Calculated properties

AsF<sub>6</sub>O<sub>2</sub>P [P-1] / r2SCAN+rVV10 / electron effective mass: 1.08 mₑ
Al<sub>2</sub>CuHf<sub>2</sub>Ni<sub>3</sub> [P-4m2] / PBEsol (remark: without LO-TO splitting) / top zone-centre optical mode: 298 cm⁻¹
ordered Mg<sub>0.5</sub>Hg<sub>0.5</sub>Se [P-4m2] / HSE06 / calculated energy gap: 1.47 eV
PSeTe [C2/m] / rSCAN (remark: doubtful: it includes the strain energy of another functional's geometry) / formation energy: 0.12 eV per atom
AuBiO2 [P21/m] / OFR2 / volume per atom: 17.2 A^3/atom
Nb2GaC MAX phase [P63/mmc], -1.5% biaxial strain in the (0001) plane / HSE06 / volume per atom: 14.0 A^3/atom
BaBeAsH [P3m1] / r2SCAN / volume per atom: 18.5 A^3/atom
lutetium monosilicide [Cmcm], fixed HfSi cell / PBEsol / lowest zone-centre optic mode frequency (negative when imaginary): 129.4 cm⁻¹
LaO<sub>6</sub>Ra<sub>2</sub>Sb [R-3], under uniaxial strain of +1.5% in the [11-20] direction / PBEsol / volume per atom: 16.5 A^3/atom
AlInN<sub>4</sub>Sc<sub>2</sub> [R-3m], +0.75% (0001) biaxial strain / r2SCAN / volume per atom: 11.1 A^3/atom
MgAgInSi [Cm] / PBEsol / volume per atom: 20.3 A^3/atom
TaZrCGe [P-6m2] / MACE-MPA-0 (machine-learned potential) / formation energy: -0.68 eV per atom